First-principles data

VTiCN (P4/nmm) by MACE-MPA-0 (machine-learned potential) (remark: without LO-TO splitting) -> top zone-centre optical mode 629 cm^-1
cubic AuAgSn (F4̄3m) by N12 (remark: without LO-TO splitting) -> top zone-centre optical mode 134 cm^-1
IrCu7 (P4/mmm) by PET-OMAD-S (machine-learned potential) (remark: without LO-TO splitting) -> top zone-centre optical mode 250 cm^-1
orthorhombic Y₄AsP₂Te (Cmmm), same cell size and shape as Sc₄AsP₂Te by DFT-PBEsol (remark: without LO-TO splitting) -> top zone-centre optical mode 336 cm^-1
orthorhombic TaNb₂N₃ (Imm2) by SevenNet-l3i5+D3(BJ) (machine-learned potential) (remark: without LO-TO splitting) -> top zone-centre optical mode 505 cm^-1
trigonal KPtO₆I (P312), (112̄0) biaxial strain, ε = +1.5% by DFT-PBEsol (remark: without LO-TO splitting) -> top zone-centre optical mode 642 cm^-1
In3Al3Sb2As4 (P3m1), -3% biaxial strain in the (11-20) plane by MACE-MPA-0 (machine-learned potential) (remark: without LO-TO splitting) -> top zone-centre optical mode 358 cm^-1
triclinic Zn₃As₂O₈ (P1̄) by DFT-HSE06 (remark: without LO-TO splitting) -> top zone-centre optical mode 885 cm^-1